- monoclinic SnPb4MgS6 (P2/m): SevenNet-l3i5 (machine-learned potential) Voigt–Reuss–Hill shear modulus 25.14 GPa, Young's modulus (Voigt–Reuss–Hill average) 65.46 GPa, Poisson's ratio from the Hill-averaged bulk and shear moduli 0.302, vL (polycrystal) 3.726 km/s, transverse wave speed cT in a polycrystalline solid 1.984 km/s, ΘD (elastic) 225.0 K
- claudetite (arsenious oxide) (P21/c), two-dimensional crystal, layer count 1: r2SCAN+rVV10 calculated Eg (direct) 4.721 eV; vs experiment: bulk As2O3 (monoclinic, P21/c): band gap 4.0 eV